First-principles data

1. PKU-5 (Al4B6O15): HSE06 E_f -2.8 eV per atom
2. Hg₇Cd₁₆RhSe₁₆S₈ (#1): r2SCAN+rVV10 magnetic moment 0.0 Bohr magnetons per atom
3. Zn2SiS4 (I-42m): r2SCAN+rVV10 E_f -0.9 eV per atom
4. Cu₂CdGeTe₃Se (#8), (001) face: r2SCAN+rVV10 (remark: may be polar) surface formation energy 0.9 J m-2
5. Hg₈Zn₇BeS₁₆ (#1): r2SCANh magnetic moment 0.0 Bohr magnetons per atom
6. ordered CdTe₀.₅Se₀.₅ (#115): HSE06 theoretical smallest direct band-gap energy E_g,dir 1.31 eV, theoretical band-gap energy (incl. SOC) 1.07 eV, volumetric mass density 5.59 g/cm³, signed distance to the hull of all other phases (positive above) 16 meV per atom
7. In3AlO6 (R-3): HSE06 theoretical VBM–CBM gap 3.4 eV
8. orthorhombic perovskite SZO (#62), (010) face: HSE06, as a correction to r2SCAN+rVV10 (remark: from the mean of two faces 1.6 eV apart; about 1.6 eV more on a face of like energy) HSE06 ionisation potential (IP) 5.85 eV, E_vac − E_C (HSE06) 0.51 eV
9. AcSc₁₁Al₁₂N₂₄ (#6): r2SCAN volumetric mass density 3.82 g/cm³, signed distance to the hull of all other phases (positive above) 223 meV per atom, E_coh 5.94 eV per atom
10. YSiTe3 (P21/m): r2SCAN+rVV10 shear modulus of elasticity 9 GPa, Young's modulus 24 GPa
11. half-Heusler LiBeSb, (331) face: r2SCAN+rVV10 surface formation energy 0.9 J m-2
12. Sc₂₃MoSe₂₄S₂₄ (#1): HSEsol volumetric mass density 4.34 g/cm³, signed distance to the hull of all other phases (positive above) 86 meV per atom
13. aluminium arsenate (#60): r2SCAN E_f -2.0 eV per atom [measured: AlAsO4 (P3121): formation enthalpy = -1431.1 kJ/mol (298.15 K)]
14. CsAg3Te2 (C2/m): r2SCAN+rVV10 magnetic moment 0.0 Bohr magnetons per atom
15. Zr₃Ti₂Al₃ (#193), (112̄0) face: r2SCAN surface formation energy 2.0 J m-2
16. WCoB (#62), (112) face: r2SCAN non-dissociative H₂O adsorption energy with the r2SCAN functional -0.99 eV